Calculated properties

compound & case & theory & remark & result \\
\hline
free-standing (110) slab of nonpolar orthorhombic (Pbcn) ZrO$_2$ with 4 cation layers & indexed with a = 5.0 Å, b = 5.6 Å, c = 5.2 Å, coverage of 2 H$_2$O per 39 Å² on each surface & r2SCAN+rVV10 & not checked against measurements; the Pbcn crystal isn't quite a minimum; it may have no barrier to the lower form; sensitive to the arrangement of H; only metastable; the k-mesh can miss a band edge & ionisation potential averaged over the two faces 6.64 eV; average electron affinity (EA) of the top and bottom surfaces 1.94 eV; theoretical band-gap energy (counting any surface states) 4.70 eV \\
freestanding (111)-oriented monoclinic HfO$_2$ (P21/c) thin film with a thickness of 5 cation layers & uncapped, biaxial strain: +3% & one-shot HSE06 on r2SCAN+rVV10 orbitals and geometries & not checked against measurements; the k-mesh can miss a band edge & ionisation potential averaged over the two faces 7.82 eV; average electron affinity (EA) of the top and bottom surfaces 2.07 eV; theoretical band-gap energy (counting any surface states) 5.75 eV \\
substrate-free Hf$_{0.5}$Zr$_{0.5}$O$_2$ film with a thickness of 8 cation layers, cut parallel to the (110) plane of the polar Pca21 crystal & polarization along c, alternating Hf/Zr cation planes, biaxially strained by +1.5%, bare surfaces & one-shot HSE06 on r2SCAN+rVV10 orbitals and geometries & this method missed its lab check; the k-mesh can miss a band edge & ionisation energy from the bulk band edge (mean of both faces) 6.91 eV \\